Pt2B (space group P63/mmc) / DFT-HSE06 / computed band gap: 0.0 eV
AlGa$_2$Ni$_2$ (space group P$\bar{3}$m1, trigonal) / DFT-r2SCAN / computed band gap: 0.0 eV
IrRhV$_2$ (space group Cmmm, orthorhombic), 2/2 superlattice / DFT-HSE06 / computed band gap: 0.0 eV
Cd$_4$HgMgSe$_4$Te$_2$ (space group Pmn2$_1$, orthorhombic), 2/2 superlattice / TPSSh / computed band gap: 1.2 eV
GaGe$_2$Y (space group P4/mmm, tetragonal) / TM / computed band gap: 0.0 eV
Mo$_2$PSi (space group Pmc2$_1$, orthorhombic), 1/1 superlattice / rMS-RPBEl / computed band gap: 0.0 eV
AsSbSe$_2$U$_2$ (space group P2$_1$/m, monoclinic), 2/2 superlattice / DFT (LDA) / computed band gap: 0.0 eV
MnSeTe, sheet, two monolayers in the same orientation, selenium above tellurium / HSE03 / computed band gap: 0.0 eV
Al$_3$Hf$_4$In$_3$Os$_2$ (space group P$\bar{6}$m2, hexagonal), 1/1 superlattice / DFT-PBEsol / computed band gap: 0.0 eV
NiGe2 (space group Pnnm) / PBEsol+DMFT / computed band gap: 0.0 eV
Ga$_4$LaPt$_4$Y (space group P4mm, tetragonal), 1/1 superlattice / v2-sregTM / computed band gap: 0.0 eV
chalcopyrite Sb$_2$SiZn / DFT-HSE06 / computed band gap: 1.2 eV
Al2Se3 (space group Imm2) / r²SCAN+D4 / computed band gap: 2.0 eV; vs measured: Al2Se3 (wurtzite, P63mc): band gap 3.1 eV (298 K)
Al$_2$CdY$_3$ (space group P4/mmm, tetragonal) / DFT-HSE06 / computed band gap: 0.0 eV
Hf$_3$IrRu$_2$ (space group P4/mmm, tetragonal) / DFT-HSE06 / computed band gap: 0.0 eV
CGaTi$_2$ MAX phase (space group P6$_3$/mmc, hexagonal) / DFT-r2SCAN / computed band gap: 0.0 eV
AuPd (space group Fd$\bar{3}$m, cubic), 2/2 superlattice / DFT-HSE06 / computed band gap: 0.0 eV
Na$_2$Se$_2$Sr (space group P$\bar{3}$m1, trigonal) / SCAN0 / computed band gap: 4.3 eV
Cr3Si-type Mo$_3$Sn / HLE17 / computed band gap: 0.0 eV
MnPtNi6 (space group P4/mmm), 1 + 1 superlattice / DFT-HSE06 / computed band gap: 0.0 eV
SiS$_2$ (silicon disulfide), sheet, untwisted bilayer, S over a subsurface S site of the other layer / rVV10 / computed band gap: 1.4 eV
Pd$_4$W (space group I4/m, tetragonal) / PBEsol+DMFT / computed band gap: 0.0 eV
Cr$_2$C (dichromium carbide) (space group I4/mcm, tetragonal) / HSE12 / computed band gap: 0.0 eV
scheelite-type barium molybdate / DD-r²SCANH / computed band gap: 7.0 eV; vs measured: optical gap 4.3 eV (scheelite, powder, solid-state synthesis at 900 C, crystallite size 154 nm, UV-Vis absorption)